Calculated properties

Sr<sub>4</sub>RhBr<sub>5</sub> [C2/m] / r2SCAN + SOC / valence spin splitting 0.00 meV / valence spin splitting coefficient α 0.00 eV Å / conduction spin splitting 0.00 meV / conduction spin splitting coefficient α 0.00 eV Å
Ca<sub>2</sub>RhVO<sub>6</sub> [P2<sub>1</sub>/c] / r2SCAN + SOC / valence spin splitting 0.00 meV / valence spin splitting coefficient α 0.00 eV Å / conduction spin splitting 0.00 meV / conduction spin splitting coefficient α 0.00 eV Å
K<sub>2</sub>PbThS<sub>4</sub> [P2/m] / r2SCAN + SOC / valence spin splitting 0.00 meV / valence spin splitting coefficient α 0.00 eV Å / conduction spin splitting 0.00 meV / conduction spin splitting coefficient α 0.00 eV Å
Sr5PbSe6 [C2/m] / r2SCAN + SOC / valence spin splitting 0.00 meV / valence spin splitting coefficient α 0.00 eV Å / conduction spin splitting 0.00 meV / conduction spin splitting coefficient α 0.00 eV Å